[r2SCAN+rVV10] HfNbSe2Te2 (C2/m), under biaxial strain of +0.5% in the (100) plane: atomic volume = 26.5 Å^3/atom